DFT results

MnBeGeSiAs4 (#82) | LAK (remark: doubtful: it includes the strain energy of another functional's geometry) | mixing energy relative to Be2GeSiAs4 and Mn2GeSiAs4 in the I-4 structure 35.05 meV atom⁻¹